DFT results

D019 Fe$_{3}$Ge [P6$_{3}$/mmc, No. 194], Li$_\text{Ge}$ center, 1/6 substitution; PBEsol; substitution energy 1.43 eV